Simulation summary

LiAgSn2F10·2H2O [P1] was studied in r2SCAN, where its average volume per atom equals 11.5 A^3/atom.

Be2MnSb [P4/nmm, no. 129] was studied in r2SCAN+rVV10, where its crystallographic density Dx equals 5.58 g/cm³, its E_compound − E_competing phases equals 154 meV per atom, its E_coh per atom equals 3.54 eV/atom and its N(EF) equals 0.24 per eV per atom.

Within HSEsol, RuAg2CO2F6 [P-1, no. 2] (remark: the magnetic order is undecided) is found to have a maximum magnetic moment on an individual atom of 1.17 Bohr magnetons and a saturation magnetic polarisation Js of 0.00 T.

Within r2SCAN+rVV10, GeTa2O7 [P42/mmc, no. 131] is found to have a net spin moment of 0.00 μ_B/atom.

Within r2SCAN+U, Cr3O4 [I41/amd, no. 141] is found to have a formation energy per atom of -2.18 eV/atom. When Cr3O4 (phase not stated) is measured, the formation enthalpy is -2.0987 eV/atom (298 K).

TcV2MgO6 [R3, no. 146] was studied in r2SCAN, where its average volume per atom equals 10.2 A^3/atom.

SnSc2Ge [P63/mmc, no. 194] was studied in r2SCAN, where its formation energy per atom equals -0.64 eV/atom.

Within r2SCAN, RaNaP [P-62m, no. 189] is found to have a formation energy per atom of -0.87 eV/atom.

A (10-11) slab of Zr3O [R-3, no. 148] was studied in r2SCAN, where its work function equals 3.06 eV.

Within r2SCAN, Rb4Ge3Si [P-43n, no. 218] is found to have an average volume per atom of 36.0 A^3/atom.

Within r2SCAN+rVV10, Cr2Mo2Te5 [P63/mmc] is found to have a crystallographic density Dx of 6.60 g/cm³, an E_compound − E_competing phases of 171 meV per atom, an E_coh per atom of 3.76 eV/atom and a N(EF) of 0.41 per eV per atom.

AlRh3Sc [C2/m, no. 12] was studied in r2SCAN, where its formation energy per atom equals -0.93 eV/atom.

Within r2SCAN+rVV10, Au4S [Pm] is found to have a net spin moment of 0.00 μ_B/atom.

Within r2SCAN+U, Mn2TiO4 [Imma] is found to have a maximum magnetic moment on an individual atom of 4.15 Bohr magnetons, a saturation magnetic polarisation Js of 0.00 T and an E(lowest non-FM order) − E(FM) of -43 meV per magnetic atom. In experiments on Mn2TiO4 (spinel, Fd-3m), the saturation moment per atom is 0.071 μB (4.2 K, saturation). In experiments on Mn2TiO4 (α, P4122), the ordered moment is 4.9 μB (for Mn, Mn I site, neutron diffraction).

Al2Co13Y3 [Cmmm, no. 65] (double counting: fixed, bands: r2scan, kelvin: 600) was studied in r2SCAN+DMFT at 600 K with a fixed double counting, paramagnetic, where its paramagnetic DMFT band gap equals 0.0 eV, its largest dynamically screened local magnetic moment along a single axis in the paramagnetic phase (DMFT) equals 0.69 Bohr magnetons and its maximum DMFT instantaneous local moment √⟨m_z²⟩ equals 1.52 Bohr magnetons.

Sn2K2Se3 [Pmmn, no. 59] was studied in rev-vdW-DF2, where its net spin moment equals 0.00 μ_B/atom.